Compound & Symmetry & Method & Density of states within about 0.4 eV of the Fermi energy [states/eV per atom] \\
\hline
cubic TiV$_{2}$Ru & F$\bar{4}$3m & r2SCAN meta-GGA & 1.146 \\